Computed values

Crystal, Space group, experimental value, Functional, Compression modulus [GPa]
Nb4AlC2, "P6_3/mmc, #194", -, DFT (r2SCAN), 205
YHf2WRe5, "C222_1, #20", -, DFT (r2SCAN), 246
CaAgAsO4, "Cmcm, #63", -, DFT (r2SCAN), 96
KTlTe2, "I4/mcm, #140", -, r²SCAN+rVV10, 21
Mn2GaC, R-3m, -, DFT (r2SCAN), 166
Bi8S3, R-3m, -, r²SCAN+rVV10, 37
Ca4Al6S13, "I-43m, #217", -, DFT (r2SCAN), 47
MgScReN4, "Cmcm, #63", -, DFT (r2SCAN), 153
Sc4O4N, R-3m, -, DFT (r2SCAN), 177
Ta24Os5Ir3, "Im-3, #204", -, DFT (PBEsol), 265
Mg2Ti3O8, "P6_3mc, #186", -, DFT (r2SCAN), 153
La2BeB7, "P4bm, #100", -, DFT (r2SCAN), 151
BaCuO2 (barium cuprate), "Cmcm, #63", BaCuO2 (Im-3m): bulk modulus = 114 GPa, r²SCAN+U+rVV10, 93
NaNbN2, I-42d, -, DFT (r2SCAN), 71
ordered V3Ni2Ge0.25Si0.75, "R-3m, #166", -, DFT (r2SCAN), 197
KLi2Ti4Si8O24, P-1, -, DFT (r2SCAN), 57
NaCaSb, "F-43m, #216", -, r²SCAN+rVV10, 31
NaY2S3, "P-3m1, #164", -, DFT (PBEsol), 60
PtGeSe, "Pca2_1, #29", -, r²SCAN+rVV10, 140
half-Heusler TaPtGa, -, -, DFT (r2SCAN), 194
La2TiN3, "C2/c, #15", -, DFT (r2SCAN), 126
NaC (disodium acetylide), "Immm, #71", -, r²SCAN+rVV10, 36
langbeinite-type Cs2Mg2Mo3O12, -, -, DFT (r2SCAN), 43
LiMg6Zn3Be3ScS14, "Pm, #6", -, DFT (r2SCAN), 74